Tl<sub>2</sub>YP<sub>2</sub>S<sub>7</sub> [C2/c, no. 15] was studied in r2SCAN+rVV10, where its centre of gravity of the occupied S 3p states with respect to the top of the valence band equals -2.26 eV.
Within r2SCAN+rVV10, Mn<sub>3</sub>GeS<sub>7</sub> [P1, no. 1] is found to have a centre of gravity of the occupied S 3p states with respect to the top of the valence band of -3.11 eV.
SrAuSbTe<sub>3</sub> [P2<sub>1</sub>/m, no. 11] was studied in r2SCAN+rVV10, where its centre of gravity of the occupied Te 5s states with respect to the top of the valence band equals -11.36 eV, its occupation n_5p per Te atom equals 4.7 and its centre of gravity of the occupied Te 5p states with respect to the top of the valence band equals -2.77 eV.
Na<sub>3</sub>CrPu<sub>2</sub>Te<sub>6</sub> [C2/m, no. 12] was studied in r2SCAN+rVV10, where its centre of gravity of the occupied Te 5s states with respect to the top of the valence band equals -10.97 eV, its occupation n_5p per Te atom equals 4.6 and its centre of gravity of the occupied Te 5p states with respect to the top of the valence band equals -2.55 eV.
Within r2SCAN+rVV10, Sb<sub>2</sub>SeS<sub>2</sub> [C2/m, no. 12] is found to have a centre of gravity of the occupied S 3p states with respect to the top of the valence band of -2.78 eV.
Mn<sub>2</sub>InCr<sub>3</sub>Se<sub>8</sub> [R-3m, no. 166] was studied in r2SCAN meta-GGA, where its centre of gravity of the occupied Cr 3d states with respect to the top of the valence band equals -2.39 eV, its occupation n_4p per Se atom equals 4.7 and its centre of gravity of the occupied Se 4p states with respect to the top of the valence band equals -2.98 eV.
Within r2SCAN meta-GGA, KGaAsH [P3m1, no. 156] is found to have a centre of gravity of the occupied As 4s states with respect to the top of the valence band of -9.94 eV, an occupation n_4p per As atom of 3.9, a centre of gravity of the occupied As 4p states with respect to the top of the valence band of -1.73 eV, an occupation n_1s per H atom of 1.2 and a centre of gravity of the occupied H 1s states with respect to the top of the valence band of -4.00 eV.
KBiCu<sub>2</sub>S<sub>3</sub> [P-1, no. 2] was studied in r2SCAN meta-GGA, where its centre of gravity of the occupied Cu 3d states with respect to the top of the valence band equals -2.10 eV, its occupation n_3p per S atom equals 4.9 and its centre of gravity of the occupied S 3p states with respect to the top of the valence band equals -3.55 eV.
RbTbZnTe<sub>3</sub> [Cmcm, no. 63] was studied in r2SCAN+rVV10, where its centre of gravity of the occupied Te 5s states with respect to the top of the valence band equals -10.56 eV, its occupation n_5p per Te atom equals 4.8 and its centre of gravity of the occupied Te 5p states with respect to the top of the valence band equals -1.95 eV.
Within r2SCAN+rVV10, CsNa<sub>2</sub>SbS<sub>4</sub> [I-42m, no. 121] is found to have a centre of gravity of the occupied S 3p states with respect to the top of the valence band of -1.11 eV.
PtGe<sub>2</sub>Te<sub>2</sub>S<sub>2</sub> [C2/m, no. 12] was studied in r2SCAN+rVV10, where its centre of gravity of the occupied Te 5s states with respect to the top of the valence band equals -11.56 eV, its occupation n_5p per Te atom equals 3.9, its centre of gravity of the occupied Te 5p states with respect to the top of the valence band equals -3.44 eV, its occupation n_3p per S atom equals 4.5 and its centre of gravity of the occupied S 3p states with respect to the top of the valence band equals -3.01 eV.
Within r2SCAN+rVV10, Rb<sub>2</sub>MgPa<sub>2</sub>Te<sub>6</sub> [C2/m, no. 12] is found to have a centre of gravity of the occupied Te 5s states with respect to the top of the valence band of -10.73 eV, an occupation n_5p per Te atom of 4.7 and a centre of gravity of the occupied Te 5p states with respect to the top of the valence band of -2.33 eV.
K<sub>2</sub>USb<sub>2</sub>S<sub>6</sub> [C2/m, no. 12] was studied in r2SCAN+rVV10, where its centre of gravity of the occupied Sb 5s states with respect to the top of the valence band equals -8.21 eV, its occupation n_5p per Sb atom equals 2.2, its occupation n_3p per S atom equals 4.7 and its centre of gravity of the occupied S 3p states with respect to the top of the valence band equals -2.93 eV.
Rb2ThBr4Cl2 [#12] was studied in r2SCAN+rVV10, where its centre of gravity of the occupied Br 4p states with respect to the top of the valence band equals -0.99 eV, its occupation n_3p per Cl atom equals 5.5 and its centre of gravity of the occupied Cl 3p states with respect to the top of the valence band equals -1.54 eV.
Within r2SCAN+rVV10, KYBeTe<sub>3</sub> [Cmcm, no. 63] is found to have a centre of gravity of the occupied Te 5p states with respect to the top of the valence band of -2.05 eV.
Within r2SCAN+rVV10, Tl<sub>2</sub>PrSmS<sub>4</sub> [P2/m, no. 10] is found to have a centre of gravity of the occupied S 3p states with respect to the top of the valence band of -2.43 eV.
BaGdAuSe3 [Cmcm] was studied in r2SCAN+rVV10, where its centre of gravity of the occupied Au 5d states with respect to the top of the valence band equals -3.87 eV, its occupation n_4p per Se atom equals 4.9 and its centre of gravity of the occupied Se 4p states with respect to the top of the valence band equals -2.57 eV.
RbEuSb [P4/nmm] was studied in r2SCAN+rVV10, where its centre of gravity of the occupied Sb 5s states with respect to the top of the valence band equals -8.64 eV, its occupation n_5p per Sb atom equals 4.2 and its centre of gravity of the occupied Sb 5p states with respect to the top of the valence band equals -1.76 eV.
Within r2SCAN meta-GGA, AgMg<sub>2</sub>GaS<sub>4</sub> [I-42m, no. 121] is found to have a centre of gravity of the occupied S 3p states with respect to the top of the valence band of -2.36 eV.
Rb2KYCl6 [P21/c] was studied in r2SCAN+rVV10, where its centre of gravity of the occupied Cl 3p states with respect to the top of the valence band equals -0.75 eV.
Within r2SCAN+rVV10, CsAgHfS3 [P21/m] is found to have a centre of gravity of the occupied S 3p states with respect to the top of the valence band of -2.77 eV.
RbKMoS<sub>4</sub> [P2<sub>1</sub>/m, no. 11] was studied in r2SCAN+rVV10, where its centre of gravity of the occupied S 3p states with respect to the top of the valence band equals -1.82 eV.
Within r2SCAN+rVV10, Ba2NpSnS6 [P21/c] is found to have a centre of gravity of the occupied Sn 5s states with respect to the top of the valence band of -8.35 eV, an occupation n_5p per Sn atom of 2.0, an occupation n_3p per S atom of 4.8 and a centre of gravity of the occupied S 3p states with respect to the top of the valence band of -1.99 eV.
RbCaGeBr<sub>5</sub> [C2/c, no. 15] was studied in r2SCAN+rVV10, where its centre of gravity of the occupied Br 4p states with respect to the top of the valence band equals -1.95 eV.
FeAl<sub>2</sub>Se<sub>3</sub>S [P1, no. 1] was studied in r2SCAN meta-GGA, where its centre of gravity of the occupied S 3p states with respect to the top of the valence band equals -3.69 eV.
CsCuPuCl<sub>6</sub> [C2, no. 5] was studied in r2SCAN+U+rVV10, where its centre of gravity of the occupied Pu 5f states with respect to the top of the valence band equals -1.46 eV, its occupation n_3p per Cl atom equals 5.4 and its centre of gravity of the occupied Cl 3p states with respect to the top of the valence band equals -2.49 eV.
C<sub>2</sub>H<sub>5</sub>Cl<sub>5</sub>GaP<sub>5</sub> [P2<sub>1</sub>/c, no. 14] was studied in r2SCAN+rVV10, where its centre of gravity of the occupied H 1s states with respect to the top of the valence band equals -4.76 eV, its occupation n_3p per Cl atom equals 5.4 and its centre of gravity of the occupied Cl 3p states with respect to the top of the valence band equals -1.98 eV.
Within r2SCAN+rVV10, HgBe<sub>2</sub>In<sub>2</sub>Cl<sub>6</sub> [P-1, no. 2] is found to have a centre of gravity of the occupied Cl 3p states with respect to the top of the valence band of -3.57 eV.
Within r2SCAN+rVV10, MnAl<sub>2</sub>Te<sub>4</sub> [P-42m, no. 111] is found to have a centre of gravity of the occupied Te 5p states with respect to the top of the valence band of -2.49 eV.
Ba<sub>2</sub>As<sub>2</sub>S<sub>5</sub> [Pca2<sub>1</sub>, no. 29] was studied in r2SCAN+rVV10, where its centre of gravity of the occupied S 3p states with respect to the top of the valence band equals -2.30 eV.
Within r2SCAN+rVV10, KSr2AcSe4 [P2/m] is found to have a centre of gravity of the occupied Se 4p states with respect to the top of the valence band of -1.31 eV.
Within r2SCAN+U+rVV10, Np<sub>2</sub>VCl<sub>8</sub> [C2/m, no. 12] is found to have a centre of gravity of the occupied Cl 3p states with respect to the top of the valence band of -3.92 eV.